Simulation summary

Crystal  System  Functional  Electron affinity [eV]
Ge4Te3S  sheet, +2.4% biaxial strain in its plane  PBE0@PBE  3.0